Relaxed structures from a DFT study of an O vacancy in a stack of monoclinic HfO2(010) between TiN(001) electrodes with 7.5 more O per nm²

They can include metastable forms and reference structures, such as a clean host or a free molecule. Learned potentials proposed many of the starting structures, and made any amorphous part.

A periodic cell (Hf56N60O127Ti60), relaxed in HSE06:
303
Lattice="10.59 0 0 3.6134 10.0883 0 0.1705 -0.6816 30.7804" pbc="T T T"
Ti 5.424 3.462 0.003
Ti 1.56 4.235 0.127
Ti 3.83 6.032 0.146
Ti 12.69 8.467 0.099
Ti 3.15 1.571 0.205
N 10.004 4.841 0.231
N 8.262 7.229 0.17
N 1.17 2.118 0.339
N 7.438 3.095 0.325
N 5.897 5.407 0.27
N 12.377 6.343 0.277
N 10.649 8.82 0.29
N 9.446 0.381 0.366
N 5.215 1.352 0.372
N 3.475 3.844 0.374
N 4.178 7.957 0.377
N 6.53 9.679 0.367
Ti 9.909 4.729 2.111
Ti 8.258 7.21 2.098
N 7.317 0.888 2.248
N 0.83 0.038 2.347
Ti 9.379 0.485 2.305
Ti 5.273 1.263 2.328
Ti 7.59 2.985 2.308
N 5.543 3.423 2.347
N 12.007 4.252 2.274
N 7.938 5.139 2.325
Ti 5.925 5.558 2.293
N 3.838 5.925 2.308
Ti 10.57 8.895 2.272
N 3.183 1.725 2.351
Ti 1.074 2.196 2.356
N 9.668 2.58 2.39
Ti 3.563 3.805 2.408
Ti 12.332 6.319 2.378
N 10.272 6.774 2.4
N 6.223 7.58 2.389
Ti 4.165 8.017 2.418
N 12.673 8.463 2.35
N 8.573 9.271 2.373
Ti 6.534 9.668 2.414
Ti 3.227 1.668 4.449
N 1.138 2.146 4.45
Ti 11.978 4.308 4.408
Ti 12.639 8.408 4.445
Ti 0.841 -0.008 4.481
N 9.356 0.469 4.455
Ti 7.305 0.939 4.468
N 5.259 1.304 4.479
Ti 9.619 2.651 4.453
N 7.628 3.018 4.462
Ti 5.619 3.384 4.471
N 3.492 3.84 4.459
N 9.979 4.684 4.454
Ti 7.961 5.064 4.479
N 5.901 5.499 4.465
Ti 3.826 5.994 4.485
N 12.331 6.37 4.479
Ti 10.286 6.751 4.459
N 8.256 7.194 4.495
Ti 6.253 7.646 4.505
N 4.145 8.041 4.466
N 10.618 8.852 4.457
Ti 8.561 9.269 4.488
N 6.518 9.702 4.487
N 9.685 2.579 6.543
Ti 3.497 3.828 6.542
N 12.014 4.274 6.55
N 7.955 5.096 6.545
Ti 4.101 8.031 6.524
N 12.685 8.463 6.535
N 0.834 0.07 6.58
Ti 9.371 0.472 6.586
Ti 5.244 1.297 6.64
N 3.181 1.761 6.567
Ti 1.117 2.248 6.568
Ti 7.633 2.967 6.603
N 5.565 3.429 6.593
Ti 5.906 5.511 6.626
N 3.831 5.932 6.636
Ti 12.329 6.322 6.584
N 10.287 6.742 6.636
N 8.587 9.272 6.552
Ti 6.557 9.739 6.56
N 7.314 0.877 6.682
N 6.22 7.598 6.655
Ti 10.617 8.899 6.671
Ti 9.985 4.662 6.833
Ti 8.309 7.162 6.806
N 9.399 0.407 8.558
N 5.112 1.444 8.573
N 1.153 2.202 8.552
N 3.457 3.898 8.561
N 5.887 5.501 8.626
N 4.151 8.047 8.622
N 10.756 8.781 8.575
N 6.519 9.732 8.597
Ti 0.834 0.058 8.715
N 7.613 2.992 8.663
N 12.355 6.41 8.669
N 8.219 7.03 8.695
N 10.009 4.633 8.752
Ti 3.801 5.951 8.766
Ti 5.582 3.403 8.863
Ti 6.123 7.675 8.859
Ti 7.439 0.826 8.971
Ti 3.074 1.915 9.102
Ti 10.393 6.913 9.227
Ti 12.783 8.403 9.192
Ti 12.075 4.107 9.407
Ti 9.601 2.596 9.478
Ti 7.95 5.12 9.512
Ti 8.258 9.825 9.644
O 6.372 0.335 10.419
O 0.981 0.387 10.464
O 8.579 1.291 10.593
O 2.643 3.012 10.622
O 5.482 3.317 10.638
O 3.685 0.819 10.74
O 10.816 3.085 10.768
O 3.837 5.883 10.783
O 9.273 6.188 10.82
O 11.277 7.814 10.792
O 6.012 7.934 10.793
O 11.906 5.274 10.943
O 8.552 3.735 10.977
O 6.863 5.535 11.007
O 13.602 8.417 10.98
O 8.505 8.618 11.082
Hf 10.212 4.726 11.913
Hf 5.112 4.822 11.892
Hf 4.77 9.139 11.853
Hf 12.833 6.779 12.004
Hf 10.235 9.175 11.986
Hf 7.568 7.063 12.126
Hf 3.006 1.967 12.314
Hf 8.311 2.123 12.369
O 1.491 0.794 13
O 6.784 0.886 12.983
O 4.448 3.298 13.235
O 11.351 5.887 13.249
O 6.078 5.981 13.257
O 9.754 3.309 13.416
O 3.471 5.734 13.412
O 3.68 8.283 13.436
O 6.347 8.434 13.387
O 11.634 8.382 13.389
O 1.862 3.231 13.504
O 8.737 5.751 13.468
O 9.016 8.29 13.466
O 9.401 0.841 13.605
O 7.119 3.309 13.59
O 4.132 0.84 13.668
Hf 11.044 1.934 14.379
Hf 5.717 1.973 14.403
Hf 10.259 6.984 14.486
Hf 4.945 7.058 14.478
Hf 3.083 4.231 14.804
Hf 7.616 9.275 14.84
Hf 12.909 9.258 14.813
Hf 8.408 4.236 14.92
O 0.406 0.243 15.558
O 5.722 0.262 15.559
O 4.74 5.351 15.636
O 10.044 5.335 15.697
O 4.306 2.876 15.904
O 11.488 7.904 15.943
O 1.664 2.843 15.984
O 9.61 2.848 16.008
O 3.524 7.906 16.031
O 6.176 7.916 15.96
O 8.817 7.909 16.036
O 6.955 2.889 16.127
O 3.044 0.268 16.321
O 8.371 0.266 16.338
O 2.143 5.335 16.251
O 7.413 5.366 16.3
Hf 11.074 4.237 17.03
Hf 5.705 4.315 16.988
Hf 4.943 9.306 17.027
Hf 10.261 9.281 17
Hf 3.045 1.993 17.412
Hf 8.372 1.938 17.504
Hf 12.858 7.01 17.466
Hf 7.557 7.051 17.469
O 6.659 0.886 18.131
O 1.372 0.923 18.168
O 5.897 5.923 18.248
O 11.185 5.948 18.207
O 4.515 3.33 18.464
O 9.827 3.359 18.52
O 9.017 8.43 18.549
O 1.884 3.363 18.62
O 3.715 8.395 18.557
O 6.353 8.396 18.607
O 11.671 8.406 18.596
O 3.992 0.869 18.905
O 3.24 5.931 18.917
O 8.577 5.992 18.897
O 9.361 0.894 18.956
O 7.204 3.167 19.09
Hf 5.623 1.858 19.555
Hf 4.927 7.027 19.648
Hf 10.284 7.078 19.629
Hf 11.053 1.965 19.65
Hf 8.604 4.353 20.025
Hf 3.189 4.246 20.074
Hf 7.627 9.236 20.081
Hf 12.96 9.283 20.09
O 0.453 0.266 20.805
O 5.737 0.265 20.793
O 4.837 5.355 20.833
O 10.244 5.36 20.816
O 1.772 2.848 21.135
O 6.237 7.867 21.127
O 11.536 7.925 21.127
O 4.551 2.86 21.187
O 9.603 2.867 21.192
O 3.589 7.92 21.245
O 8.874 7.886 21.188
O 3.102 0.251 21.527
O 8.379 0.309 21.519
O 7.471 5.13 21.505
O 2.267 5.295 21.545
Hf 11.162 4.234 22.266
Hf 5.034 9.275 22.285
Hf 10.333 9.277 22.272
Hf 5.745 4.399 22.369
Hf 3.163 1.95 22.687
Hf 7.647 7.04 22.688
Hf 12.947 7.002 22.728
Hf 8.563 1.869 22.809
O 1.473 0.896 23.402
O 6.797 0.879 23.422
O 7.224 3.329 23.539
O 11.285 5.892 23.462
O 5.96 5.972 23.514
O 9.927 3.309 23.707
O 4.578 3.356 23.743
O 6.461 8.41 23.738
O 9.082 8.373 23.717
O 1.96 3.333 23.79
O 3.799 8.397 23.818
O 11.738 8.396 23.766
O 8.65 5.902 23.99
O 4.122 0.894 24.104
O 3.371 5.923 24.089
O 9.451 0.854 24.202
Hf 5.794 1.962 24.872
Hf 11.15 1.972 24.921
Hf 10.296 6.999 24.854
Hf 4.986 7.075 24.974
Hf 8.439 4.263 25.202
Hf 3.186 4.235 25.274
Hf 7.65 9.324 25.336
Hf 12.985 9.242 25.405
O 5.698 0.305 26.097
O 10.988 0.328 26.11
O 7.19 2.759 26.103
O 9.734 2.982 26.23
O 9.874 5.491 26.244
O 4.588 5.558 26.335
O 8.921 7.94 26.307
O 11.587 7.859 26.26
O 6.253 8.04 26.255
O 1.812 2.818 26.366
O 4.493 3.02 26.359
O 7.252 5.283 26.46
O 12.561 5.269 26.457
O 3.666 7.987 26.523
O 8.277 0.224 26.744
O 3.047 0.425 26.667
Hf 10.351 9.098 27.388
Hf 5.183 9.36 27.488
Hf 11.091 4.159 27.606
Hf 8.452 2.072 27.65
Hf 5.738 4.46 27.795
Hf 2.855 6.5 27.822
Hf 8.344 6.515 27.785
Hf 3.292 2.158 27.903
O 10.138 2.593 28.626
O 7.415 3.458 28.708
O 11.694 5.73 28.683
O 6.712 5.898 28.847
O 9.966 7.492 28.757
O 4.994 2.817 28.895
O 1.988 3.317 28.941
O 9.315 5.069 28.871
O 4.1 5.364 28.932
O 7.69 8.158 28.918
O 0.52 0.203 28.993
O 12.958 7.939 29.101
O 5.224 8.121 29.081
O 6.335 -0.175 29.152
O 3.15 0.696 29.177
O 8.491 0.871 29.264
Ti 10.221 1.349 30.068
Ti 10.563 6.083 30.193
Ti 8.913 8.587 30.234
Ti 8.074 4.351 30.342
Ti 6.383 7.191 30.323
Ti 7.448 0.367 30.718
Ti 4.68 9.251 30.653

A periodic cell (Hf56N60O127Ti60), relaxed in HSE06:
303
Lattice="10.59 0 0 3.6134 10.0883 0 0.1705 -0.6816 30.7804" pbc="T T T"
Ti 1.631 4.255 0.056
Ti 3.911 5.94 0.081
Ti 12.74 8.455 0.075
Ti 3.29 1.742 0.194
N 10.096 4.874 0.244
N 8.29 7.26 0.181
N 1.225 2.152 0.345
N 3.592 3.848 0.319
N 5.98 5.509 0.251
N 12.435 6.381 0.287
N 10.724 8.86 0.287
N 9.615 0.349 0.362
N 5.305 1.422 0.379
N 7.546 3.11 0.367
N 4.28 7.978 0.373
N 6.559 9.695 0.38
Ti 10.003 4.734 2.108
Ti 8.334 7.238 2.106
N 7.399 0.913 2.24
Ti 9.465 0.491 2.27
Ti 5.35 1.306 2.332
Ti 1.171 2.198 2.336
Ti 7.675 2.989 2.285
N 12.094 4.281 2.277
N 8.027 5.154 2.314
Ti 5.991 5.578 2.332
N 3.911 5.941 2.309
Ti 12.421 6.349 2.35
N 12.756 8.463 2.342
Ti 10.68 8.926 2.288
N 0.932 0.045 2.394
N 3.27 1.752 2.366
N 9.751 2.607 2.401
N 5.634 3.446 2.4
Ti 3.662 3.864 2.41
N 10.355 6.788 2.412
N 6.308 7.61 2.395
Ti 4.231 8.024 2.391
N 8.639 9.304 2.388
Ti 6.601 9.656 2.353
Ti 12.059 4.273 4.426
Ti 0.896 0.089 4.482
N 9.443 0.484 4.46
Ti 7.393 0.908 4.472
N 5.341 1.329 4.484
Ti 3.299 1.721 4.461
N 1.214 2.166 4.458
Ti 9.72 2.634 4.452
N 7.706 3.034 4.482
Ti 5.684 3.433 4.489
N 3.577 3.848 4.465
N 10.063 4.694 4.454
Ti 8.046 5.106 4.485
N 5.983 5.518 4.471
Ti 3.904 5.952 4.472
N 12.415 6.384 4.473
Ti 10.352 6.794 4.459
N 8.334 7.207 4.49
Ti 6.339 7.631 4.518
N 4.231 8.054 4.478
Ti 12.714 8.466 4.455
N 10.692 8.868 4.461
Ti 8.677 9.27 4.492
N 6.594 9.736 4.485
N 3.262 1.769 6.549
N 12.09 4.291 6.549
N 8.043 5.113 6.532
Ti 4.148 8.037 6.534
N 12.764 8.456 6.544
N 8.648 9.295 6.542
N 0.925 0.062 6.578
Ti 9.436 0.507 6.61
Ti 1.207 2.247 6.591
N 9.76 2.598 6.555
N 5.642 3.439 6.602
Ti 3.578 3.877 6.551
Ti 5.976 5.552 6.596
N 3.897 5.961 6.635
Ti 12.407 6.324 6.61
N 10.371 6.748 6.63
Ti 6.636 9.705 6.607
N 7.385 0.9 6.704
Ti 5.319 1.322 6.675
Ti 7.717 2.975 6.653
N 6.303 7.62 6.667
Ti 10.723 8.913 6.66
Ti 10.064 4.663 6.838
Ti 8.394 7.168 6.835
N 9.48 0.393 8.565
N 5.165 1.467 8.581
N 1.249 2.207 8.564
N 3.527 3.924 8.571
N 4.216 8.054 8.625
N 10.853 8.79 8.575
N 6.583 9.749 8.599
Ti 0.905 0.072 8.749
N 7.674 3.039 8.658
N 5.963 5.52 8.656
N 12.418 6.391 8.693
N 8.302 7.026 8.7
N 10.107 4.642 8.763
Ti 5.659 3.446 8.87
Ti 3.896 5.962 8.861
Ti 6.177 7.648 8.887
Ti 7.506 0.788 8.985
Ti 3.133 2 9.134
Ti 12.849 8.381 9.21
Ti 10.439 6.913 9.265
Ti 12.128 4.201 9.447
Ti 9.658 2.647 9.515
Ti 7.987 5.144 9.564
Ti 8.277 9.867 9.701
O 6.423 0.31 10.418
O 1.046 0.374 10.484
O 8.615 1.315 10.573
O 2.696 3.057 10.645
O 5.55 3.331 10.635
O 3.727 0.871 10.76
O 10.873 3.105 10.785
O 3.905 5.88 10.798
O 9.321 6.188 10.826
O 11.301 7.818 10.804
O 6.038 7.938 10.793
O 8.61 3.744 10.96
O 11.95 5.301 10.986
O 6.904 5.536 11.044
O 13.636 8.412 10.981
O 8.517 8.619 11.083
Hf 4.795 9.12 11.904
Hf 10.244 4.737 11.959
Hf 5.147 4.789 11.952
Hf 10.245 9.157 12.018
Hf 12.85 6.824 12.105
Hf 7.572 7.079 12.178
Hf 2.975 1.971 12.358
Hf 8.309 2.114 12.374
O 1.465 0.784 13.019
O 6.785 0.868 12.983
O 4.434 3.274 13.246
O 11.352 5.9 13.284
O 6.083 5.987 13.284
O 9.74 3.296 13.407
O 3.469 5.69 13.422
O 8.737 5.74 13.448
O 3.664 8.225 13.426
O 6.341 8.436 13.379
O 11.651 8.367 13.383
O 1.839 3.23 13.522
O 7.087 3.329 13.494
O 9.012 8.277 13.473
O 9.38 0.833 13.612
O 4.102 0.829 13.674
Hf 11.021 1.935 14.418
Hf 5.708 1.964 14.401
Hf 4.916 7.012 14.536
Hf 10.23 6.975 14.539
Hf 3.07 4.206 14.873
Hf 8.366 4.224 14.907
Hf 7.591 9.277 14.883
Hf 12.885 9.26 14.854
O 0.384 0.223 15.561
O 5.696 0.247 15.56
O 4.727 5.305 15.652
O 10.007 5.308 15.688
O 4.298 2.838 15.937
O 1.647 2.833 15.995
O 9.593 2.833 15.98
O 6.945 2.852 15.986
O 3.487 7.885 16.032
O 6.148 7.912 15.952
O 8.786 7.893 16.044
O 11.451 7.906 15.95
O 8.328 0.25 16.328
O 7.394 5.343 16.288
O 12.692 5.33 16.259
O 3.03 0.253 16.352
Hf 5.733 4.236 17.041
Hf 10.22 9.287 17.049
Hf 11.031 4.212 17.056
Hf 4.919 9.284 17.059
Hf 8.341 1.95 17.479
Hf 3.043 1.967 17.475
Hf 7.516 7.016 17.501
Hf 12.804 7 17.491
O 1.332 0.91 18.168
O 6.628 0.904 18.164
O 5.814 5.94 18.198
O 11.114 5.932 18.199
O 4.475 3.342 18.498
O 9.77 3.33 18.515
O 3.656 8.385 18.549
O 1.831 3.35 18.615
O 6.304 8.397 18.596
O 8.955 8.399 18.551
O 11.601 8.385 18.597
O 7.123 3.322 18.656
O 3.165 5.931 18.934
O 8.457 5.946 18.94
O 3.97 0.918 18.973
O 9.278 0.887 18.953
Hf 5.698 1.975 19.645
Hf 10.982 1.954 19.645
Hf 4.873 7.005 19.647
Hf 10.167 7.002 19.648
Hf 3.109 4.227 20.078
Hf 8.385 4.224 20.083
Hf 7.585 9.278 20.078
Hf 12.872 9.264 20.083
O 0.383 0.235 20.769
O 5.686 0.254 20.771
O 4.808 5.297 20.79
O 10.108 5.295 20.8
O 1.668 2.833 21.132
O 6.15 7.875 21.112
O 11.445 7.877 21.123
O 4.35 2.837 21.18
O 9.565 2.827 21.17
O 3.505 7.89 21.224
O 8.799 7.895 21.204
O 8.313 0.243 21.545
O 7.45 5.27 21.53
O 12.756 5.285 21.529
O 3.029 0.232 21.557
Hf 5.76 4.21 22.215
Hf 11.049 4.219 22.228
Hf 10.226 9.266 22.248
Hf 4.939 9.259 22.253
Hf 3.06 1.94 22.672
Hf 8.356 1.93 22.687
Hf 7.535 7.002 22.675
Hf 12.836 6.994 22.684
O 1.342 0.882 23.382
O 6.636 0.878 23.402
O 5.898 5.892 23.48
O 11.189 5.875 23.454
O 4.49 3.329 23.696
O 7.121 3.311 23.749
O 9.79 3.327 23.682
O 6.334 8.394 23.727
O 8.976 8.383 23.743
O 1.833 3.311 23.776
O 3.683 8.384 23.787
O 11.625 8.375 23.755
O 8.577 5.908 24.029
O 3.263 5.915 24.07
O 3.985 0.905 24.16
O 9.266 0.886 24.17
Hf 10.983 1.947 24.848
Hf 4.915 7.011 24.847
Hf 10.208 6.998 24.824
Hf 5.684 1.96 24.864
Hf 3.068 4.214 25.186
Hf 8.338 4.246 25.178
Hf 7.549 9.286 25.308
Hf 12.864 9.254 25.332
O 5.574 0.3 26.113
O 10.854 0.306 26.058
O 9.557 2.947 26.25
O 11.486 7.889 26.243
O 6.143 7.991 26.203
O 1.639 2.785 26.349
O 6.921 2.855 26.328
O 4.317 2.999 26.301
O 4.511 5.534 26.305
O 9.83 5.481 26.278
O 8.831 7.925 26.317
O 12.487 5.234 26.44
O 7.219 5.32 26.437
O 3.547 7.949 26.482
O 8.169 0.265 26.741
O 2.901 0.351 26.703
Hf 10.259 9.108 27.352
Hf 5.007 9.25 27.366
Hf 10.998 4.143 27.546
Hf 5.718 4.396 27.616
Hf 8.324 2.066 27.703
Hf 3.184 2.102 27.819
Hf 2.831 6.433 27.772
Hf 8.325 6.483 27.765
O 10.052 2.602 28.639
O 4.934 2.809 28.744
O 11.664 5.686 28.68
O 6.618 5.919 28.737
O 9.958 7.476 28.766
O 1.941 3.283 28.933
O 7.269 3.402 28.916
O 9.248 5.033 28.899
O 4.072 5.341 28.926
O 7.696 8.115 28.94
O 0.638 0.261 28.966
O 13.018 7.89 29.091
O 5.283 8.164 29.081
O 6.341 -0.184 29.153
O 3.319 0.759 29.239
O 8.533 0.823 29.302
Ti 10.291 1.355 30.022
Ti 10.581 6.078 30.16
Ti 8.911 8.573 30.212
Ti 6.44 7.021 30.275
Ti 5.72 2.839 30.513
Ti 8.13 4.306 30.459
Ti 4.845 9.223 30.592
Ti 7.452 0.346 30.738
